Calculated properties

compound & space group & case & functional & result \\
\hline
TaVP & Pnma & wavelength: 450, thickness: 10 & PBEsol, from the optical spectrum & intraband plasma frequency 4.19 eV \\
tetradymite-type Sb$_2$Te$_2$Se & R$\bar{3}$m & - & r2SCAN+D4 & heat of formation -0.19 eV/atom \\
Li$_2$AgGa$_3$ & I4$_1$/amd & - & r2SCAN, for the best-conducting or the mean polarisation & ħω_p of the lowest plasmon (most conductive polarisation or polarisation average) 12.97 eV \\
α-thorium(IV) silicate & - & temperature: 300 & Boltzmann equation in r2SCAN & mean κ$_{lat}$ at T = 300 K obtained by solving the phonon Boltzmann equation with r2SCAN force constants 15.33 W/m-K; smallest principal value of the lattice thermal conductivity tensor at 300 K calculated with the r²SCAN functional 14.12 W/m-K; r2SCAN anisotropy ratio (max/min) of the lattice thermal conductivity κ$_L$ at 300 K 1.3; mean relative phonon linewidth at 300 K (r2SCAN) 0.9 %; off-diagonal fraction κ$_{OD}$/κ$_L$ at 300 K (BTE, r2SCAN) 2 % \\
Li2Zn3O4 & Pmm2 & - & a calculation of effective masses (r2SCAN on HSE06's structure, without spin-orbit coupling) & ⟨m$_h$*⟩ (r²SCAN) 2.12 m_0; m*$_{DOS}$,e 0.32 m_0; minimum directional electron effective mass 0.31 m_0; largest principal value of the conduction-band effective mass tensor 0.34 m_0; vertical energy gap from the conduction band edge to the next band up 3.61 eV; density of states effective mass of holes m$_{dh}$ 3.32 m_0 \\
Na2PtBr4 & I4/m & - & rev-vdW-DF2 & mass density 4.66 g/cm³; ΔE vs. competing phases 72 meV per atom \\
KMgBi & P4/nmm & - & r²SCAN & net magnetization 0.00 μB per atom \\
alumotantite (aluminum orthotantalate) & - & - & the Bethe-Salpeter equation (on r2SCAN's bands) & total oscillator strength of the lowest bright exciton 2.24 per nm³; ΔE$_{ST}$ 106.4 meV; f$_{osc}$ (first bright exciton, optimal polarization) 6.7 per nm³; BSE binding energy of the lowest singlet exciton 0.587 eV; splitting between the lowest singlet and the lowest bright exciton 22 meV; energy of the first non-dark singlet exciton relative to the lowest singlet 22 meV \\
CaAuGa & Pnma & - & r²SCAN & net magnetization 0.00 μB per atom \\
K$_2$S$_2$O$_7$ (potassium pyrosulphate) & C2 & - & r²SCAN & net magnetization 0.00 μB per atom \\
NaLiSn & P6$_3$/mmc & - & r2SCAN+rVV10 & optical transmission window width above the lowest-energy plasmon 0.00 eV; width of the hyperbolic energy window 1.00 eV; metric chroma (C*) 7; lightness index L* 74; CIELAB red–green component -6; b* (yellowness/blueness) -3 \\
RbNa2CuO2 & Pnnm & - & HSE06 & theoretical lowest direct bandgap 3.35 eV \\